Simulation summary

Within r2SCANh, TiV2MoO10 (titanium vanadium molybdenum oxide) [P21] is found to have a calculated E_gap of 3.1 eV.

Within RPBE, Ba3Cu4Si2 [Cmmm] (compare: mixture) is found to have a volume calculated with the RPBE functional of 26.64 Å3/atom and an E_form (GGA-RPBE) of -0.155 eV/atom.

BaGe4O9 [Pca21] was studied in HSE, where its calculated E_gap equals 5.2 eV.

Within r2SCAN+rVV10, a (010)-oriented ordered Ba1.5Sr0.5C3 surface [Pm] is found to have a surface energy σ of 0.8 J m⁻².